crystal & symmetry & case & theory & remark & γ$_{surf}$ [J m-2] \\
\hline
SrPtSb & P$\bar{6}$m2, #187 & (11$\bar{2}$0) surface, 11.3 Å film & r2SCAN+SOC & doubtful: it includes the strain energy of another functional's geometry & 0.93 \\
Sr$_3$Al$_2$Sn$_2$ & Immm, #71 & (100) surface, 4.5 Å film & rev-vdW-DF2 & doubtful: it includes the strain energy of another functional's geometry & 0.81 \\